We ran RPBE//rev-vdW-DF2 on the reaction MoNCl4* → MoCl4* + N* on Mo/N-terminated β-Mo2N(001) (remark: the program warned about an electronic state; a much lower path may exist) and found that its reaction barrier measured from the adsorbed reactant is 1.94 eV.
When O2 adsorbed on clean cubic TaN(100) (distorted) (coverage 0.65 per nm², reacted: split into 2 × O (on Ta), 1 O-O bond opened) is calculated with RPBE (remark: the same calculation in r2SCAN+rVV10 missed its lab check; the thin slab distorts; the surface is metastable, as it has a lower form; other products may be lower), the energy change on reactive adsorption of the gas-phase molecule (negative if exothermic) is -7.82 eV.
We ran ωB97M-V//ωB97X-D3(BJ) on the gas-phase DEA reaction GaCl2I + e⁻ → GaCl2 + I⁻ (remark: not checked against measurements) and found that its Eth (thermochemical, 0 K) is -0.11 eV.
When the 3-cation-layer unsupported (011) slab of polar Pmn2_1 HfO2 (Miller indices based on a 3.4 × 5.1 × 3.8 Å unit cell, unpassivated, surfaces named according to the polarization before relaxation) is calculated with HSE06 on r²SCAN+rVV10 geometries (remark: not checked against measurements; the film left that phase as it relaxed, and what it became depends on the search; the k-mesh can miss a band edge), the IP of the P+ surface is 7.53 eV, the E_vac − E_VBM at the negative polar surface is 7.53 eV, the P+ surface electron affinity is 1.94 eV, the E_vac − E_CBM at the negative polar face is 1.94 eV and the calculated energy gap (counting any surface states) is 5.6 eV.
When wurtzite GaN with 4.17% B on the cation sublattice (fully relaxed, single Ga46B2N48 SQS) is calculated with r²SCAN+rVV10, the density is 6.116 g/cm³, the effective IR-active phonon frequency for E ⊥ c is 562 cm^-1 and the effective polar phonon frequency along c is 541 cm^-1.
When a Na atom occupying a W lattice site (Na_W) in 2H-WSe2 is calculated with r²SCAN+rVV10 with HSE06 band edges (remark: such peaks were too low in GaN), the PL band maximum ħω_max for radiative capture of a VBM hole in charge state -2 is 0.88 eV.
We ran transition-state theory on ωB97M-V//r²SCAN+rVV10 on the reaction Ru(tmm)(CO)3 → Ru(tmm)(CO)2* + CO (Ru(tmm)(CO)3 = tricarbonyl(trimethylenemethane)ruthenium) at a full inhibitor layer of trimethoxy(propyl)silane (bound by Si(nPr)(OMe)3 + H* → SiC5H13O2* + CH4O; 1.6 per nm²), less one molecule per cell, on a-Ta2O5 with an OH site density of 4.7 sites/nm² (10 Pa gas pressure, 1.27 nm² cell) (remark: not checked against measurements; an unconfirmed saddle; one patch of a glass that a learned potential made; the slab has a lower form; with estimated vibrations) and found that its common logarithm of the net per-site reaction rate in s⁻¹ at 150 °C, competition from other reactions ignored is -10.7, its common logarithm of the net per-site reaction rate in s⁻¹ at 250 °C, competition from other reactions ignored is -8.8 and its common logarithm of the net per-site reaction rate in s⁻¹ at 350 °C, competition from other reactions ignored is -7.5.
When C6H6* on Ru(10-11) (0.93 nm² surface supercell) is calculated with r²SCAN+rVV10//rev-vdW-DF2 (remark: not checked against measurements), the E_ads per adsorbate at 1.1 nm⁻² (average, negative = bound) is -3.08 eV, the E_ads per adsorbate at 2.2 nm⁻² (average, negative = bound) is -2.67 eV and the E_ads per adsorbate at 3.2 nm⁻² (average, negative = bound) is -2.24 eV.
When gaseous ZrF4(NH3) (name: amminetetrafluorozirconium) is calculated with PBE0-D3(BJ)//ωB97X-D3(BJ) (remark: not checked against measurements; the ion is at best metastable), the VDE of the anion is 0.95 eV.
We ran optB88-vdW//rev-vdW-DF2 on the CuAl(100) surface (space group C2/m) (outer planes as cut: AlCu/Cu/Al/Al at depths of 0.0/1.1/1.2/1.5 Å, axes: 12.1 × 4.1 × 6.9 Å) (remark: not checked against measurements) and found that its electron work function is 4.5 eV.
We ran ωB97M-V/C-PCM//B3LYP-D4 with no outer waters and a literature proton hydration energy on the acid ionization C10H9N2⁺(aq) ⇌ H⁺(aq) + C10H8N2(aq) (ligand, in any protonation state: 2,2′-bipyridine) (remark: the same calculation in ωB97M-V/SMD missed its lab check) and found that its pKa value at 25 °C is 3.5.
We ran HSE06 on r²SCAN geometries on a Zn atom (bonded to 5 O at 1.94 to 2.47 Å) in amorphous multicomponent oxide with In, Ga and Zn cations in a mole ratio of 2:1:2 (non-defective cell, melt-quench realization 1) (remark: such values missed their lab check; a learned potential made the glass) and found that its C_Q (e²qQ/h) of ⁶⁷Zn is 43.7 MHz.
We ran B3LYP-D4/C-PCM with no outer waters on Bi(H2PO4)(OH)(H2O)4⁺ (aq) (pentagonal pyramidal, singlet, ligand bound by 1 phosphoryl O, protonated at phosphoryl O ×2; ligand, in any protonation state: phosphate) and found that its highest harmonic vibrational frequency is 3824 cm^-1.
We ran DFT (r2SCAN) on P42/nmc-phase ZrO2 (tetragonal) (lattice-matched to the polar phase's (111) plane under -1% biaxial strain, in its own preferred orientation by energy) (remark: not checked against measurements) and found that its min(apc, bpc, cpc) is 5.080 Å, its length of the middle pseudocubic axis is 5.082 Å and its long-axis lattice parameter of the pseudocubic cell is 5.228 Å.
When gaseous HCOOMe⁻ (doublet, in loosely held pieces, anion of: methyl formate) is calculated with ωB97X-D3(BJ) (remark: the ion is at best metastable), the shortest carbon–hydrogen distance is 1.084 Å and the shortest carbon–oxygen distance is 1.248 Å.
When an isolated pair of neutral Hg atoms (lowest electronic state found, relative to the separate atoms) is calculated with scalar-relativistic CCSD(T) (remark: not checked against measurements), the interaction energy at a separation of 1.4 Å is 76.51 eV, the interaction energy at a separation of 1.5 Å is 51.13 eV, the interaction energy at a separation of 1.6 Å is 33.96 eV, the interaction energy at a separation of 1.8 Å is 14.84 eV, the interaction energy at a separation of 2 Å is 6.469 eV and the interaction energy at a separation of 2.2 Å is 2.820 eV.
When the gas-phase ion-pair formation e⁻ + hfac → CF3CCHC(O)CF3⁺ (rearranged) + O⁻ + e⁻ (parent molecule: the neutral radical of the hexafluoroacetylacetonato ligand) is calculated with PBE0-D3(BJ)//ωB97X-D3(BJ) (remark: not checked against measurements), the Eth (thermochemical, 0 K) is 12.36 eV.
When a Zn atom (neighbours O at 1.91, 1.98 and 2.01 Å; H at 1.74 Å; nearest metal Ga at 2.91 Å; 1.74 Å from the defect) at an O vacancy holding two H (charge +2; as one H on metal and a hydroxyl; the missing O was bonded to 2 In, 1 Ga and 1 Zn; nearest metals In at 2.0 Å, Zn at 2.1 Å, Ga at 2.3 Å, In at 2.8 Å and Zn at 3.2 Å) in amorphous InGaZnO4 is calculated with r²SCAN ΔSCF (remark: not checked against measurements; a learned potential made the glass; without the cell's charged background, about 0.2 eV higher per unit of positive charge), the Zn 2p core-level shift (CLS) from the mean Zn binding energy in the pristine film is 0.41 eV.
When Hf0.5Zr0.5O2 in the tetragonal P42/nmc structure with Cd replacing 3.12% of the cations, charge-balanced by vacancies on 1.56% of the O sites (fully relaxed, single Zr16Hf15CdO63 SQS) is calculated with r²SCAN+rVV10 (remark: not checked against measurements), the K_VRH is 184 GPa and the shear modulus G (VRH) is 65 GPa.
When a Zr atom (bonded to 4 O at 2.18 to 2.74 Å, 1 N at 2.19 Å and 1 Al at 3.12 Å; bonded to the added Al; 2.5 Å into the orthorhombic Hf0.5Zr0.5O2 from the electrode's outer plane that the polarization points towards) at Al on Ti's site (in the electrode's outer plane that the polarization points towards) in a stack of orthorhombic Hf0.5Zr0.5O2 between TiN(111) electrodes is calculated with DFT (r2SCAN) (remark: one small model of the interface; includes a wider rearrangement of the stack; atoms move off their sites; the stack's own moments are left out), the Zr Bader charge (ground state) is 1.93 e and the number of extra electrons on the core-ionised atom in bands within approximately 1 eV of the Fermi level is 1.10.
We ran optB88-vdW//rev-vdW-DF2 on Br adatom layer on HfN(100) terminated by both Hf and N atoms (1.03 nm² surface supercell) (remark: not checked against measurements; the program warned about an electronic state) and found that its mean formation energy per adsorbate at 1.0 per nm², against Br2(g) is -3.13 eV, its mean formation energy per adsorbate at 1.9 per nm², against Br2(g) is -3.08 eV, its mean formation energy per adsorbate at 3.9 per nm², against Br2(g) is -2.99 eV, its mean formation energy per adsorbate at 4.9 per nm², against Br2(g) is -2.97 eV, its mean formation energy per adsorbate at 5.8 per nm², against Br2(g) is -2.84 eV and its mean formation energy per adsorbate at 7.8 per nm², against Br2(g) is -2.74 eV.
We ran DFT (r2SCAN) on the P21/c monoclinic phase of ZrO2 with Ti dopants occupying 9.38% of cation sites (fully relaxed, single Zr29Ti3O64 SQS) and found that its average clamped static dielectric constant is 21.8, its minimum principal static dielectric constant (clamped, constant strain) is 17.1, its median principal value of the static relative permittivity tensor, constant strain is 22.7 and its largest principal static relative permittivity ε^S is 25.5.
We ran r²SCAN+rVV10 on the etch step (*Ge)2(*SiF)GeF + F(g) → (*Ge)2GeF2 + *SiF• (F• breaking the Ge-Si dimer bond, from the Ge side) on Si0.5Ge0.5(100)-(2×1) with its dimer atoms each bearing one F (surface unit cell of 1.22 nm²) (remark: one random arrangement of the alloy) and found that its bond distance of the new Ge–F bond in the final state is 1.73 Å.
We ran rev-vdW-DF2//r²SCAN+rVV10 on the reaction SbH3(g) → SbH2* + H* (dissociative adsorption) at two bonded surface atoms (bare Ge and bare Ge) on otherwise H-terminated Ge(110) (surface cell area 1.36 nm²) (remark: not checked against measurements) and found that its ΔE_ads before reaction (negative if bound) is -0.52 eV and its reaction energy with the separated reactants as the zero of energy, to the product is -1.66 eV.
We ran transition-state theory on optB88-vdW//r²SCAN+rVV10 on the reaction Hf(NMe2)4 → HfC8H24N4(H2)* (in which the surface's O-H bond parts, with what it took from the surface in brackets; Hf(NMe2)4 = tetrakis(dimethylamido)hafnium) at a full inhibitor layer of trimethoxy(propyl)silane (bound by Si(nPr)(OMe)3 + H* → SiC5H13O2* + CH4O; 2.0 per nm²), less one molecule per cell, on a-WO3 with 4.1 OH/nm² (W native oxide model) (10 Pa gas pressure, 1.46 nm² cell) (remark: not checked against measurements; from a constrained structure, not a true saddle; one patch of a glass that a learned potential made; with estimated vibrations) and found that its decadic logarithm of the rate coefficient in s⁻¹ for reaction out of the adsorbed state at 250 °C is -30.6.
When the reaction H2* → 2 H* on Si-terminated tetragonal MoSi2(112) precovered with 16.9 F per nm² (1.24 nm² cell) is calculated with optB88-vdW//rev-vdW-DF2 (remark: the same calculation in rev-vdW-DF2 missed its lab check on clean surfaces' barriers; the surface itself rearranges; the barrier may be too high, as the path starts above the reactants' lowest state; the layer rearranges into a higher form than its reference, and a lower one may exist; may include a further rebuilding of the surface; the saddle is mainly another motion than the bond's breaking), the reaction barrier measured from the adsorbed reactant is 1.30 eV and the ETS − E(separately adsorbed products) is 1.16 eV.
We ran DFT-LDA on 1L-WS2 on 2L-MoS2 (AbA CaC AbA stacking) (stacking order: bottom → top, anions: uppercase, in-plane lattices: strained to match) (remark: not checked against measurements) and found that its lattice constant a is 3.124 Å, its electrostatic potential of the top vacuum region relative to the bottom one is 45.1 mV and its out-of-plane dipole moment per unit area P_2D (positive upward) is 0.399 pC/m.
We ran PBE0-D3(BJ)//ωB97X-D3(BJ) on the loss of PF3 from Ir(PF3)4 to give Ir(PF3)3 in the gas phase (remark: not checked against measurements) and found that its BDE(0 K) is 1.88 eV.
When the elementary step star-C4(ads) → CCC(ads) + C(ads) on the Si termination of TaSi2(10-12) (star-C4: three bare carbon atoms around a fourth) is calculated with harmonic transition-state theory on optB88-vdW//rev-vdW-DF2 (remark: the same calculation in rev-vdW-DF2 missed its lab check on barriers; the surface itself rearranges), the log10(k1/s⁻¹), forward step, T = 200 °C is 5.0, the log10(k1/s⁻¹), forward step, T = 300 °C is 6.5 and the log10(k1/s⁻¹), forward step, T = 400 °C is 7.5.
When a free-standing 0.98 nm diameter [2-1-10] nanowire of Co (space group P63/mmc) (18 atoms per repeat, 300 K, current along the wire) is calculated with DFT (PBEsol) (remark: not checked against measurements; a lower magnetic state may have been missed), the conductance in the ballistic limit (Fermi energy shifted by -0.2 eV) is 12.4 G₀, the conductance in the ballistic limit (Fermi energy shifted by -0.1 eV) is 14.0 G₀, the conductance in the ballistic limit (Fermi energy shifted by +0.1 eV) is 14.4 G₀ and the conductance in the ballistic limit (Fermi energy shifted by +0.2 eV) is 14.1 G₀.
When anatase TiO2 with 1 Sn for Ti in 8 formula units ((001) film at -2% biaxial strain, space group P-42m, the ideal anatase cell's axes a ≤ b, single domain at 0 K and fixed strain) is calculated with r²SCAN+rVV10 with PBEsol's Born charges and ε∞ (remark: this method missed its lab check; its symmetry isn't settled), the mean static dielectric constant ε0 is 31.7, the static out-of-plane permittivity is 23.0, the static dielectric tensor component εaa is 36.0, the static permittivity εb is 36.0 and the static permittivity εc is 23.0.
We ran ωB97M-V//ωB97X-D3(BJ) on gaseous ZrMe(OMe)⁻ (anion of: methoxo(methyl)zirconium) and found that its lowest-energy spin multiplicity is 2.